First-principles data

* mono-H-terminated Si(100)-(2×1) (one H bonded to each dimer atom), etch step (*Si)2(*SiH)Si(OH) + H2O(g) + H2O(g) → (*Si)2Si(OH)2 + *SiH2 + H2O(g) (H2O breaking the Si-Si dimer bond, with a second H2O as the proton's relay), surface area of 1.18 nm² per cell: RPBE//r2SCAN+rVV10 (remark: r2SCAN+rVV10 missed its lab check on barriers) barrier height measured from the adsorbed state 1.72 eV, ETS relative to the separated reactants 1.37 eV, reverse barrier from the adsorbed products 1.71 eV
* amorphous Al2O3 surface with an OH density of 7.2 nm⁻², reaction [C5H7O2]* + Mo(C6H6)2 → [C5H7O2]Mo(C6H6)* + C6H6 at a full inhibitor layer of acetylacetone (enol) (bound by Hacac + OH* → C5H7O2* + H2O; 3.6 per nm²), A = 1.11 nm² per cell: HSE06-D3(BJ)//r2SCAN+rVV10 (remark: not checked against measurements; from a constrained structure, not a true saddle; one patch of a glass that a learned potential made; the slab has a lower form; the top may be a constrained point on the way into the layer; the true top may be higher) barrier height measured from the adsorbed state 2.21 eV
* clean Mo(110) surface, reaction C3H9Si* + H2 → C3H10Si + H* at a full inhibitor layer of chlorotrimethylsilane (bound by SiMe3Cl → SiC3H9* + Cl*; 2.0 per nm²), A = 1.54 nm² per cell: rev-vdW-DF2//r2SCAN+rVV10 (remark: r2SCAN+rVV10 missed its lab check on layers' densities and losses; a barrierless path may exist; the products lie above the transition state; the saddle covers only an earlier part of the step) barrier height measured from the adsorbed state 0.20 eV, apparent activation energy relative to the separated reactants 0.12 eV
* SiO2(101) surface (α-cristobalite) bearing 4.9 OH/nm² as single silanols, reaction O-Zr(NMe2)3* + H2O → O-Zr(NMe2)2(OH)* + HNMe2 (co-reactant's ligand exchange; following O-H* + Zr(NMe2)4 → O-Zr(NMe2)3* + HNMe2; the grafted Zr is bonded to one O and one OH of the surface), A = 1.63 nm² per surface cell: RPBE//r2SCAN+rVV10 (remark: r2SCAN+rVV10 missed its lab check on barriers; a barrierless path may exist; a lower path may exist; other bonds change too; the starting surface has a lower form) Ea (relative to the path's starting point) 0.15 eV, TS energy vs. separated reactants -0.33 eV, reverse barrier from the adsorbed products 0.58 eV
* clean C54-TiSi2(001), reaction Mo(MeCp)(CO)2(NO) → O* + C8H7MoNO2* (Mo(MeCp)(CO)2(NO) = dicarbonyl(methylcyclopentadienyl)(nitrosyl)molybdenum), A = 1.57 nm² per cell: rev-vdW-DF2//r2SCAN+rVV10 (remark: r2SCAN+rVV10 missed its lab check on barriers; other bonds change too; the adsorbed molecule has a nearly broken bond; the slab has a lower form) barrier height measured from the adsorbed state 0.13 eV
* Si0.5Ge0.5(100), with OH on each dimer's Si and H on its Ge, on alternate sides of the row, reaction O-H* + MoO2Cl2 → O-MoO2Cl* + HCl (first ligand exchange), A = 1.22 nm² per surface cell: r2SCAN+rVV10 (remark: this method missed its lab check on barriers; one random arrangement of the alloy) ΔE‡ (from the adsorbed state) 0.66 eV, TS energy vs. separated reactants -0.23 eV, reverse barrier from the adsorbed products 0.64 eV, Ea,overall incl. desorption (largest energy increase from any state to a later one) 0.66 eV
* amorphous HfO2 with 6.7 OH per nm², reaction C6H13S* + H2O → HexSH + OH* at a full inhibitor layer of hexanethiol (bound by HexSH + OH* → C6H13S* + H2O; 4.2 per nm²), 1.19 nm² cell: HSE06-D3(BJ)//r2SCAN+rVV10 (remark: r2SCAN+rVV10 missed its lab check on layers' densities and losses; one patch of a glass that a learned potential made) barrier height measured from the adsorbed state 1.08 eV, apparent activation energy relative to the separated reactants 0.46 eV, ΔE, separated reactants → adsorbed products 0.41 eV, overall energy change of reaction from isolated reactants to isolated products 0.66 eV, desorption energy E_des of the gas-phase product 0.25 eV
* β-Si3N4(0001) with 6.0 × 10¹⁴ cm⁻² OH and 6.0 × 10¹⁴ cm⁻² NH, reaction O-H* + HfCpCl3 → O-Hf(C5H5)Cl2* + HCl (HfCpCl3 = trichloro(cyclopentadienyl)hafnium), A = 1.50 nm² per cell: ωB97M-V//r2SCAN+rVV10 (remark: r2SCAN+rVV10 missed its lab check on barriers; includes a surface proton's move; the slab has a lower form) barrier height measured from the adsorbed state 1.17 eV